rhombohedral SrPu(BO3)2 (R-3, no. 148)
functional: DFT-r2SCAN
hole effective mass in the ab plane: 5.7 m_0

tetragonal CrSnGeO6 (P4_2nm, no. 102)
functional: r2SCAN+U
hole effective mass in the ab plane: 2.4 m_0
c-axis hole effective mass: 3.7 m_0

K2NaIrO4 (I-4)
functional: DFT-r2SCAN
hole effective mass in the ab plane: 10 m_0
c-axis hole effective mass: 9.8 m_0

rhombohedral KAgAl2Cl8 (R-3, no. 148)
functional: r2SCAN+rVV10
hole effective mass in the ab plane: 5.3 m_0

tetragonal Eu2H2IBr (P4mm, no. 99)
functional: r2SCAN+rVV10
hole effective mass in the ab plane: 33 m_0

orthorhombic bismuth copper oxysulfide (BiCuOS) (C222_1, no. 20)
functional: DFT-r2SCAN
c-axis hole effective mass: 0.96 m_0
hole effective mass along the a axis: 1.4 m_0
hole effective mass along b: 20 m_0

rhombohedral K2NaVF6 (R-3m, no. 166)
functional: r2SCAN+U
hole effective mass in the ab plane: 20 m_0
c-axis hole effective mass: 35 m_0

AgScPuS4 (Imma)
functional: DFT-r2SCAN
hole effective mass along b: 0.73 m_0
c-axis hole effective mass: 2.2 m_0
hole effective mass along the a axis: 4.6 m_0

hexagonal Ca5V3O12Cl (P6_3/m, no. 176)
functional: DFT-r2SCAN
hole effective mass in the ab plane: 6.7 m_0
c-axis hole effective mass: 5.3 m_0

orthorhombic copper indium sulfide (CuInS2) (Pna2_1, no. 33)
functional: DFT-r2SCAN
hole effective mass along b: 1.3 m_0
hole effective mass along the a axis: 1.4 m_0
c-axis hole effective mass: 1.6 m_0
observed: CuInS2 (roquesite, I-42d): hole mass 1.3 m_e (Hall effect)

monoclinic K2Zn2O3 (P2_1/c, no. 14)
functional: DFT-r2SCAN
effective mass of holes at 5° to the bc-plane normal: 0.60 m_0
hole effective mass along b: 1.9 m_0
m* of holes at 5° from the c-axis: 5.4 m_0

monoclinic BaSrTiSe4 (P2_1/m, no. 11)
functional: r2SCAN+rVV10
hole effective mass along b: 0.41 m_0
m* of holes at 10° from the c-axis: 3.1 m_0
effective mass of holes at 10° to the bc-plane normal: 8.4 m_0